Within optB86b-vdW on r²SCAN geometries, Ru diffusion by exchange with a vacancy in TiSi2 in Cmcm (on the Ti site, paired with a V_Ti, axes a < c < b) (remark: not checked against measurements; an upper bound; activation energies built on it missed their lab check) is found to have a migration barrier Em (∥ [100]) of 4.18 eV, an upper estimate of the hopping barrier for two-dimensional migration within the (010) plane of 4.68 eV and an E_saddle,max (solute hops) − E_min (solute–vacancy pair) of 3.53 eV.